First-principles data

compound; system; functional; remark; result
thermal ALD of Mo3Si on its own Si-terminated (110) face with the molybdenum precursor Mo(N(CH3)2)4 followed by the co-reactants Si2Cl6 and then H2; doses: 10 Pa for 2 s then 100 Pa for 10 s then 100 Pa for 10 s, with 5 s purges; a mean-field microkinetic model on optB88-vdW//rev-vdW-DF2 (worse than guessing on published processes); "this model missed its lab check; growth from the precursor alone may be false; the model has no sink for the precursor's carbon, so any that stays limits growth; saturation is unsure, as dense layers rebuild the surface; self-limited growth, off the film's composition; the precursor alone deposits more if its residues can form a compound; growth that counts as self-limited may still rise with the dose"; "net Mo atom uptake per ALD cycle at 400 °C 4.0 atoms/nm²; net Si atom uptake per ALD cycle at 400 °C 2.4 atoms/nm²"
Mo thermal ALD on Mo(110) with a CpMoH(CO)3–O2–NH3 dosing sequence; doses: 10 Pa for 2 s then 100 Pa for 10 s then 100 Pa for 10 s, with 5 s purges; a mean-field microkinetic model on RPBE//rev-vdW-DF2 (worse than guessing on published processes); "this model missed its lab check; the model has no sink for the precursor's carbon, so any that stays limits growth; saturation is unsure, as dense layers rebuild the surface; self-limited growth, with solid Mo4O11 favoured"; net Mo atom uptake per ALD cycle at 200 °C 12 atoms/nm²
thermal ALD of MoSi2 on Si-terminated hexagonal MoSi2(10-11) from MoCl4, then SiHCl3, then H2; doses: 10 Pa for 2 s then 100 Pa for 10 s then 100 Pa for 10 s, with 5 s purges; a mean-field microkinetic model on RPBE//rev-vdW-DF2 (worse than guessing on published processes); "this model missed its lab check; some by-products' volatility is assumed; saturation is unsure, as dense layers rebuild the surface; self-limited growth, off the film's composition"; "net Mo atom uptake per ALD cycle at 400 °C 0.54 atoms/nm²; net Si atom uptake per ALD cycle at 400 °C 0.00 atoms/nm²"